First-principles data

Calculations on scandium incorporated on the hafnium sublattice adjacent to silicon incorporated on the hafnium sublattice in polar orthorhombic hafnium oxide (Pca2<sub>1</sub>) with PBE0 (remark: the host may rearrange around Sc_Hf–Si_Hf(+1); the host may rearrange around Sc_Hf–Si_Hf(+2)) yield a (+/2+) double donor level above the valence band of 0.88 eV.
Calculations on a (100)-oriented surface of tetragonal Sc<sub>5</sub>Ag<sub>4</sub>Zn (P4/mmm) (outermost layer Zn (out of Ag<sub>4</sub>Zn), subsurface 5 Sc) with r²SCAN yield a work function φ of 3.7 eV.